Calculated properties

When Co2AuCu3Sn6 in P312 is calculated with DFT (PBEsol), the lowest zone-center optical phonon frequency (negative if imaginary) is 56.11 1/cm.